{"compound": "(0001) hexagonal close-packed technetium surface", "system": "film thickness 8.8 Å", "method": "PBE", "mean density of states in a window of roughly ±0.2 eV centred on EF [states/eV per atom]": 0.726}
{"compound": "(001) CoPdSi2 surface", "space_group": "P2_1", "system": "film thickness 13.8 Å", "method": "LDA", "mean density of states in a window of roughly ±0.2 eV centred on EF [states/eV per atom]": 0.444}
{"compound": "CoPtSi2", "space_group": "Pmc2_1", "method": "PBE", "mean density of states in a window of roughly ±0.2 eV centred on EF [states/eV per atom]": 0.231}
{"compound": "(110) EuZn3 surface", "space_group": "Fm-3m", "system": "film thickness 4.7 Å", "method": "PBEsol", "remark": "doubtful", "mean density of states in a window of roughly ±0.2 eV centred on EF [states/eV per atom]": 0.958, "spin polarisation in the vicinity of the Fermi level [%]": 37.02}
{"compound": "(010) copper dialuminide surface", "space_group": "Cmmm", "system": "film thickness 17.4 Å", "method": "PBEsol", "mean density of states in a window of roughly ±0.2 eV centred on EF [states/eV per atom]": 0.343}
{"compound": "TaMoCo2", "space_group": "Pmmm", "method": "PBEsol", "mean density of states in a window of roughly ±0.2 eV centred on EF [states/eV per atom]": 0.905, "⟨vF⟩ [10⁵ m/s]": 4.115}
{"compound": "NbHfSe2Te2", "space_group": "P2/m", "system": "atomically thin sheet, 1-layer slab", "method": "rev-vdW-DF2", "mean density of states in a window of roughly ±0.2 eV centred on EF [states/eV per atom]": 0.556}
{"compound": "CuPt-ordered GaAs0.5Sb0.5", "method": "r2SCAN", "remark": "doubtful", "mean density of states in a window of roughly ±0.2 eV centred on EF [states/eV per atom]": 0.010}